Calculated properties

Q: What does r2SCAN give for CaCu in #63?
A: The spectral extent of optical hyperbolicity is 0.00 eV and the average interband ε₂ between 800 and 2500 nm is 26.

Task: estimate the r2SCAN result for Pd5AgBi in #123.
Answer: Ag-site V_zz 0.13 ×10²¹ V/m², electric field gradient asymmetry η at the silver nucleus 0.00, Bi-site V_zz -26.9 ×10²¹ V/m², electric field gradient asymmetry η at the bismuth nucleus 0.00, Bi quadrupolar coupling constant C_Q (absolute value) 275 MHz and maximum bismuth nuclear quadrupole resonance (NQR) frequency 45.8 MHz

Q: What does r2SCAN give for ZrCuGeP in #129?
A: The Bader volume averaged over Zr sites is 13.7 Å3, the Bader volume averaged over Cu sites is 11.4 Å3, the Bader volume averaged over Ge sites is 18.7 Å3 and the Bader volume averaged over P sites is 19.1 Å3.

Q: What does r2SCAN give for BaCaAg2P2 in P-3m1?
A: The elastic constant C11 is 139 GPa, the elastic constant C12 is 47.8 GPa, the elastic constant C13 is 31.7 GPa, the elastic constant C33 is 80.9 GPa, the elastic constant C44 is 33.6 GPa and the elastic constant C14 is 9.8 GPa.

Task: estimate the r²SCAN+U result for NiFe5(PO4)6 in #1.
Answer: first-neighbor distance r(P–O) 1.50 Å, first-neighbor distance r(Fe–O) 1.89 Å and first-neighbor distance r(Ni–O) 1.90 Å

Q: What does r²SCAN+rVV10 give for C16H15AgN4O3S in #2?
A: The B/G is 2.61, the longitudinal wave velocity is 3.14 km/s, the shear sound velocity is 1.58 km/s, the mean sound velocity v_m is 1.77 km/s, the T_Debye is 241 K and the minimum lattice thermal conductivity is 0.73 W/mK.

Q: What does r²SCAN+rVV10 give for HfCuBi in #139?
A: The ω_p is 3.52 eV, the root-mean-square Fermi velocity is 4.89 ×10⁵ m/s, the figure of merit ρ_0λ is 21.8 ×10⁻¹⁶ Ω m², the smallest intraband plasma frequency is 1.17 eV, the ħω_p (max) is 4.23 eV and the product of bulk resistivity and mean free path (ρ_0λ) along the optimal axis is 15.0 ×10⁻¹⁶ Ω m².

Task: estimate the r2SCAN result for FeNiRh2 in #139.
Answer: unscreened Drude ħω_p 4.06 eV, −ε_1/ε_2 at 633 nm 0.51, fraction of incident sunlight absorbed by an opaque specimen 26 %, T_lum (film thickness 10 nm) 11 % and average interband ε₂ between 800 and 2500 nm 91